Computed values

Ta8Ru [I4/mmm, No. 139], (110) face, 13.8 Å thick
functional: BEEF-vdW
average DOS within approximately ±0.2 eV of the Fermi level: 1.029 states/eV per atom

MgCd2Cl6 [C2/m], sheet, 2 layers
functional: TASK
ionisation energy: 8.56 eV

MgIn4GaO8 [R3m, No. 160]
functional: PBEsol
ΔH_f: -1.78 eV atom⁻¹

CsCl-type barium telluride
functional: r²SCAN
lattice parameter along the a axis: 4.242 Å

In3GaAl4As8 [Pm]
functional: MACE-MPA-0 (machine-learned potential)
polycrystalline shear wave velocity: 2.404 km s⁻¹
θ_D from elastic constants: 271.8 K

Tl2BiAsTe4 [P2/m, No. 10], neutral Tl vacancy defect (VTl) (site 2 of 2), 32-atom supercell
functional: r²SCAN
average outward breathing displacement of the defect's nearest neighbours: -0.056 Å
max. displacement of host atoms: 0.183 Å

Ir3Pt [R-3m, No. 166], (11-20) face, 8.2 Å thick
functional: TM
remark: doubtful: it includes the strain energy of another functional's geometry
specific surface energy: 3.27 J/m²

niobium diarsenide [C2/m, No. 12], (100) face, 16.3 Å thick
functional: SCAN
remark: doubtful: it includes the strain energy of another functional's geometry
specific surface energy: 1.60 J/m²

Zn2Ga3AlO8 [R-3m, No. 166], neutral Zn antisite on the Ga site (ZnGa), 28-atom supercell
functional: r²SCAN
net spin magnetic moment per cell: 0.999 Bohr magnetons
maximum local spin moment: 0.130 Bohr magnetons

WSTe [R3m, No. 160], 2D slab, layer count 1
functional: MGGAC
calculated direct band gap: 1.810 eV

BaGaGe [P63/mmc, No. 194], substitutional Si impurity at the Ge site (SiGe), 6.25% Si-doped
functional: PBEsol
average DOS within approximately ±0.4 eV of the Fermi level: 0.470 states/eV per atom

NbW3Te8, 2D slab
functional: PBEsol
vacuum work function: 4.79 eV

ilmenite-type CuVO3 [R-3, No. 148], substitutional Ir impurity at the Cu site (Ir_{Cu}), site fraction 1/8
functional: HSE06
remark: doubtful: the cell isn't fully relaxed
calculated largest energy gap near the Fermi level: 0.933 eV
calculated energy gap between occupied and unoccupied states: 0.933 eV
net spin magnetic moment per cell: 2 Bohr magnetons
maximum local spin moment: 1.343 Bohr magnetons

Ir5Ge7 [I4mm], neutral Ir-on-Ge antisite (5-fold site), 36-atom cell
functional: PBEsol
average DOS within approximately ±0.4 eV of the Fermi level: 0.454 states/eV per atom

Mg2MnO3 [Immm, No. 71], substitutional Au impurity at the Mn site (AuMn), site fraction 1/6
functional: HSE06
calculated largest energy gap near the Fermi level: 1.687 eV
calculated energy gap between occupied and unoccupied states: 1.687 eV
net spin magnetic moment per cell: 4 Bohr magnetons
maximum local spin moment: 4.382 Bohr magnetons

TaZn2Al5 [C2/m], Hf substituting for Ta, 1 in 4
functional: vdW-DF-cx
average DOS within approximately ±0.4 eV of the Fermi level: 0.362 states/eV per atom